First-principles data

We ran DFT (r2SCAN) on an O atom (bonded to 2 In and 2 Zn; 3.42 Å from the defect) at an O vacancy holding two H (charge 0; as two H on metals; the missing O was bonded to 2 In and 1 Zn; nearest metals Zn at 1.8 Å, In at 1.9 Å, In at 2.4 Å, In at 3.1 Å and Zn at 3.6 Å) in a-In-Zn-O (cation ratio In:Zn = 1:2) (remark: not checked against measurements; a learned potential made the glass; with the core hole its sign may differ) and found that its initial-state oxygen 1s core-electron binding energy minus its mean value in the film without defects is 0.02 eV and its change in the atom's initial-state O 1s binding energy on introducing the defect is -0.36 eV.